orthorhombic TbYCuInC (Pmm2), 2/2 superlattice
functional: SevenNet-0 (machine-learned potential)
K0: 84 GPa

monoclinic VFe2NiPt (P2/c), 2/2 superlattice
functional: PBEsol
remark: doubtful
average volume per atom: 12.1 A^3/atom

trigonal ScNbCN (P-3m1), 4/4 superlattice
functional: r2SCAN
formation energy: -1.28 eV atom⁻¹

rhombohedral Hf4InGaC2 (R-3m), 2/2 superlattice
functional: r2SCAN+SOC
density of states N(E) averaged over approximately EF ± 0.4 eV: 0.275 states/eV per atom

rhombohedral SbInO3 (R3c)
functional: PBEsol
formation energy: -1.43 eV atom⁻¹

orthorhombic Hf2Zr2RuRh3 (Amm2), 1/1 superlattice
functional: HSE06
density of states N(E) averaged over approximately EF ± 0.4 eV: 0.325 states/eV per atom

monoclinic CaZnP (C2/m)
functional: PET-OMat-S (machine-learned potential)
K0: 56 GPa

monoclinic ordered Zr2Se0.5S0.5 (C2/m)
functional: r2SCAN+SOC
remark: doubtful: it includes the strain energy of another functional's geometry
formation energy: -1.13 eV atom⁻¹